First-principles data

Task: estimate the GGA-PBEsol result for CaMnNiP2(100) surface in I-4m2, No. 119 (5.7 Å slab).
Answer: surface energy 1.65 J/m²